First-principles data

compound & space group & case & functional & remark & result \\
\hline
monoclinic HfO₂ & P2₁/c & Hᵢ-Ti_Hf pair, overall spin moment 0 μB when the defect charge is -1, 1 μB when it is -2, metastable arrangement when it is -2 & DD-r²SCAN & one charge is never the lowest (negative U); the pair isn't bound at some charges; such values missed their lab check & E_rel (q = -1, from the q = -2 geometry) 1.23 eV; Huang-Rhys parameter for charge state -1, from the relaxed geometry of charge state -2 30; effective phonon frequency ħΩ for charge state -1 in the -1/-2 configuration coordinate diagram 35 meV; E_rel (q = -2, from the q = -1 geometry) 1.25 eV; Huang-Rhys parameter for charge state -2, from the relaxed geometry of charge state -1 28; effective phonon frequency ħΩ for charge state -2 in the -1/-2 configuration coordinate diagram 39 meV \\
amorphous SiOₓ with x = 1.75 (modelled as Si40O70) & - & reaction Si-O + HCl → Si-Cl + H-O of one molecule with one Si-O bond, at one 1.65 Å bond picked for a low transition state, with the attacked Si bonded to 3 O and 1 Si, and the leaving O to 2 Si at an angle of 146° to the bond & r²SCAN+rVV10 & the glass is a bond-switching model & zero-point correction ΔE_ZPE for the intact molecule adjacent to the bond before reaction (vs. isolated molecule and pristine glass) 0.05 eV; ΔZPE of reaction (vs. free molecule + bare glass) 0.14 eV \\
non-crystalline In–Ga–Zn oxide with [In]:[Ga]:[Zn] = 10:1:1 & - & O atom (bonded to 3 In; 2.60 Å from the defect) at interstitial H (charge +1; as a hydroxyl; nearest metals In at 2.7 Å, In at 2.7 Å, In at 2.7 Å, In at 3.2 Å and In at 3.2 Å) & HSE06 on r²SCAN geometries & such values missed their lab check; a learned potential made the glass; the structure isn't a minimum in HSE06; the sign means little, as η is near 1 & electric quadrupole coupling constant C_Q of the O-17 nucleus 4.48 MHz \\
gas-phase formation of TiBrF₃ and HF from TiF₄ and HBr by protonolysis & - & - & PBE0-D3(BJ)//ωB97X-D3(BJ) & the same calculation in ωB97M-V missed its lab check on transition metals' reaction enthalpies & ΔrH(298 K) 25.3 kJ mol⁻¹ \\
gaseous Mo(CO)5(NMe3) & - & name: pentacarbonyl(trimethylamine)molybdenum & binary-encounter-Bethe (BEB) theory on G0W0 levels//ωB97X-D3(BJ) & not checked against measurements & kiz (Maxwellian, Te = 2 eV) 1.6e-15 m³/s; kiz (Maxwellian, Te = 3 eV) 8.8e-15 m³/s; kiz (Maxwellian, Te = 5 eV) 4.6e-14 m³/s; kiz (Maxwellian, Te = 10 eV) 2.2e-13 m³/s \\
CH₃CH(CH₃)OH* → CH₃C(CH₃)OH* + H* step on ruthenium(0001) carrying 3.1 preadsorbed N,N'-dimethylacetamidinate (Me-amd) ligands per nm² & - & 1.59 nm² cell, Me-amd: N,N'-dimethylacetamidinate & r²SCAN+rVV10//rev-vdW-DF2 & the same calculation in rev-vdW-DF2 missed its lab check on clean surfaces' barriers; the barrier may be too high, as the path starts above the reactants' lowest state; it binds differently on the clean surface; the clean surface's cell may differ in width & transition-state destabilisation relative to the clean surface, both energies referenced to the gas (positive = less stable) 1.21 eV \\
splitting of Co(CO)₃(NO)* into Co(CO)₃* and NO* on the silicon-terminated (111) face of CoSi₂ already carrying 8.1 adsorbed chlorine atoms per square nanometer & - & cell cross-section 1.12 nm^2 & r²SCAN+rVV10//rev-vdW-DF2 & the same calculation in rev-vdW-DF2 missed its lab check on clean surfaces' barriers; the surface itself rearranges; the clean surface's value is doubtful; only an estimate, as no saddle converged & transition-state destabilisation relative to the clean surface, both energies referenced to the gas (positive = less stable) 2.05 eV \\
regular Si atom (as a self-trapping site) near the interface of HfO2/SiO2 on Si(001) (model 2) & - & 1.9 Å into the amorphous SiO2 from interface 1, the upper (001) face of Si against SiO2, at a site bonded to 4 O, Fermi level at the VBM of Si & r2SCAN meta-GGA & one site in one model; not checked against measurements & formation energy for charge 0 with the neutral as-built site as zero 0.00 eV \\
MoP & P6̄m2 & point defect Fe_P, element-rich limits at μi = μi(pure element) or where a vacancy formation energy reaches zero, other compounds neglected & RPBE on r²SCAN geometries & not checked against measurements & heat of solution of bulk iron at the Mo-rich limit 1.67 eV; heat of solution of bulk iron at the P-rich limit 2.92 eV \\
ZnTe (space group F-43m) doped with 5.6×10²⁰ cm⁻³ Al occupying 3.12% of the Zn sublattice & - & ordered neutral dopants, r2SCAN+rVV10 lattice parameters of the pristine host, spin-orbit coupling neglected & r2SCAN meta-GGA & the same calculation in HSE06 missed its lab check & optical band gap widening of the undoped host with the same number of electrons in the rigid-band model 0.631 eV; m*e,opt of the undoped host in the RBA at matched carrier density 0.251 m₀; bare plasma energy for the same number of electrons in the rigid bands of the undoped host 1.75 eV \\
amorphous ternary oxide containing gallium and zinc in a mole ratio of 5 to 1 & - & O atom (bonded to 3 Ga at 1.87 to 1.98 Å), sample 7, generated by quenching, no defect introduced & r2SCAN meta-GGA & such values missed their lab check; a learned potential made the glass & electric quadrupole coupling constant C_Q of the O-17 nucleus 4.42 MHz; EFG asymmetry parameter η 0.44 \\
reaction Al(hfac)I2* → AlI2* + hfac* on Al/Cu-terminated θ-CuAl2(101) & - & hfac: hexafluoroacetylacetonate & rev-vdW-DF2 & DFT didn't follow the whole path & breaking Al-O bond distance at the TS 2.77 angstrom; magnitude of the TS imaginary frequency with the slab atoms held fixed 34 1/cm; q_ads(TS), net Bader charge -1.50 e; E_ZPE(TS) − E_ZPE(IS) -0.04 eV \\
Ni/Si-terminated NiSi(010) with one Si atom 5.0 Å below the surface replaced by Zr & - & lattice parameters b < a < c & rev-vdW-DF2 & - & Zr z-coordinate relative to the top atoms of the clean slab (positive towards vacuum) -4.81 angstrom; Zr displacement from the ideal lattice site 0.34 angstrom; closest zirconium–nickel contact distance 2.44 angstrom; closest zirconium–silicon contact distance 2.82 angstrom; net Bader charge of Zr 1.47 e; maximum host-atom displacement 0.49 angstrom \\
one-OH-one-H-per-dimer Ge(100)-(2×1) with all OH on the same side of the row, after 2.3 nm⁻² of the OH is displaced by F & - & removal of one surface atom as GeF(g), 1.28 nm^2 surface supercell & RPBE//r²SCAN+rVV10 & not checked against measurements; an upper bound & energy of removal at the most favourable site found, using surface ligands where any are needed 3.52 eV \\
TS1 for Si–N bond cleavage in SiF₃-N(CH₃)₂ (SiCN cluster model) by aqueous HF₂⁻ & - & 3 further explicit waters, etchant at 1 mol/L, associative path; at this point: Si-F forms and H transfer & ωB97M-V/SMD//B3LYP-D4 & - & Wiberg bond order (WBO) of the silicon–nitrogen bond to the leaving group 0.83; q_IAO(central Si) 2.01 e; q_IAO(leaving N) -0.72 e; Wiberg bond order of the Si–F bond being formed 0.17 \\
reaction Rh(CH2CHCHCH2)(Cp)* → Rh(CH2CHCHCH2)* + (Cp)* on Rh(100) & - & - & rev-vdW-DF2 & this method puts whole depositions too far uphill; an adsorbate's ring lies on the surface, and has nearly left its metal & ΔrE for separately adsorbed species -0.76 eV \\